Ni₄Sc₃As₄ (Immm, orthorhombic)
functional: r2SCAN meta-GGA
mean Bader charge (Sc): 1.57 e
mean Bader charge (Ni): -0.17 e
mean Bader charge (As): -1.01 e

WMg₂O₅ (Cmcm, orthorhombic)
functional: r2SCAN meta-GGA
mean Bader charge (Mg): 1.77 e
mean Bader charge (W): 3.18 e
mean Bader charge (O): -1.34 e